DFT-LDA run on AuGaTe2 [I4/mcm], on the lattice of InGaTe2 finished: density of states within about 0.4 eV of the Fermi level = 0.892 states/eV per atom
DFT (r2SCAN) run on orthorhombic ordered FeS₀.₅Se₀.₅ [C222, #21] finished: density of states within about 0.4 eV of the Fermi level = 0.657 states/eV per atom, largest spin moment on one atom = 3.110 μB
DFT (PBE) run on monoclinic WTa₅Cr₂N₈ [C2/m, #12], moments aligned ferromagnetically finished: density of states within about 0.4 eV of the Fermi level = 0.424 states/eV per atom, spin polarisation near the Fermi level = -0.98 %, largest spin moment on one atom = 0.723 μB
DFT (PBE) run on hexagonal Ca₃CrN₃ [P6₃/m, #176], pressure: 5 GPa (remark: doubtful) finished: density of states within about 0.4 eV of the Fermi level = 0.421 states/eV per atom, spin polarisation near the Fermi level = 37.72 %
DFT (PBE) run on monoclinic ordered W₀.₇₅Mo₀.₂₅Te₂ [Pm, #6], +1.5% uniaxial strain parallel to [001] finished: density of states within about 0.4 eV of the Fermi level = 0.298 states/eV per atom
PW91 run on cubic CuNi₂O₄ [Fd3̄m, #227], biaxially strained by -0.8% in the (001) plane (remark: doubtful) finished: density of states within about 0.4 eV of the Fermi level = 0.548 states/eV per atom
DFT (PBEsol) run on monoclinic Cr₃WMo₂N₆ [Cm, #8], ε = -3% along [010], all other strain components zero finished: density of states within about 0.4 eV of the Fermi level = 0.623 states/eV per atom, energy relative to the unstrained cell = 17.25 meV/atom, uniaxial stress, positive in tension = -20.92 GPa
DFT (PBE) run on HfTi3Si4 [P21/m], -1.5% uniaxial strain along [100] finished: density of states within about 0.4 eV of the Fermi level = 0.397 states/eV per atom, energy relative to the unstrained cell = 3.005 meV/atom, uniaxial stress, positive in tension = -4.113 GPa
r²SCAN+rVV10 run on Pt2Re2SeTe7 [P3m1] finished: density of states within about 0.4 eV of the Fermi level = 0.555 states/eV per atom
r²SCAN+rVV10 run on cubic Mn₃Ni₂Si [Fd3̄m, #227], biaxially strained by +1% in the (001) plane finished: density of states within about 0.4 eV of the Fermi level = 0.368 states/eV per atom, spin polarisation near the Fermi level = 7.95 %, largest spin moment on one atom = 3.619 μB
revPBE run on TiV3O8 [P2/m], -2.25% biaxial strain in the (001) plane finished: density of states within about 0.4 eV of the Fermi level = 0.398 states/eV per atom, spin polarisation near the Fermi level = 86.59 %, largest spin moment on one atom = 1.123 μB
DFT (PBE) run on tetragonal Ta₃WMo₄N₄ [P4mm, #99], biaxially strained by -0.75% in the (001) plane finished: density of states within about 0.4 eV of the Fermi level = 0.312 states/eV per atom
DFT (r2SCAN) run on tetragonal AgSn₂SbBr₈ [P4mm, #99] (remark: doubtful) finished: density of states within about 0.4 eV of the Fermi level = 0.158 states/eV per atom
DFT (PBE) run on orthorhombic Ta₅WC₆ [Cmmm, #65], -0.5% uniaxial strain parallel to [001] finished: density of states within about 0.4 eV of the Fermi level = 0.347 states/eV per atom, uniaxial stress, positive in tension = -3.986 GPa
DFT (PBE) run on pyrite-type iridium(IV) oxide, biaxially strained by +2% in the (111) plane (remark: doubtful) finished: density of states within about 0.4 eV of the Fermi level = 0.626 states/eV per atom
DFT (r2SCAN) run on trigonal Mg₃Si₂GeP₆ [P31m, #157] finished: density of states within about 0.4 eV of the Fermi level = 0.167 states/eV per atom
PW91 run on tetragonal TiTaNbCo₉ [P4mm, #99], biaxially strained by -1.5% in the (110) plane finished: density of states within about 0.4 eV of the Fermi level = 1.065 states/eV per atom
PBE+D3(BJ) run on Hf3V2Se8Te2 [P3m1], -0.75% uniaxial strain along [1-100] finished: density of states within about 0.4 eV of the Fermi level = 0.482 states/eV per atom, spin polarisation near the Fermi level = 54.05 %, largest spin moment on one atom = 1.328 μB, energy relative to the unstrained cell = 0.329 meV/atom, uniaxial stress, positive in tension = -0.590 GPa
DFT (PBE) run on hexagonal copper monoxide [P6₃/mmc, #194] (remark: doubtful) finished: density of states within about 0.4 eV of the Fermi level = 0.941 states/eV per atom
DFT (PBEsol) run on monoclinic NiAuIn₂ [P2/m, #10], under biaxial strain of +1.5% in the (100) plane, other dimensions fixed finished: density of states within about 0.4 eV of the Fermi level = 0.398 states/eV per atom, mean in-plane stress, positive in tension = 3.126 GPa
revPBE run on PbSi3Ge4 [P3m1], -3% biaxial strain in the (0001) plane finished: density of states within about 0.4 eV of the Fermi level = 0.195 states/eV per atom
RPBE run on monoclinic InCuO [C2/c, #15] finished: density of states within about 0.4 eV of the Fermi level = 0.199 states/eV per atom
SCAN run on trigonal Sn₂C [P3m1, #156] finished: density of states within about 0.4 eV of the Fermi level = 0.243 states/eV per atom
optB88-vdW run on hexagonal Ti₆AlSiC₄ [P6̄m2, #187] finished: density of states within about 0.4 eV of the Fermi level = 0.322 states/eV per atom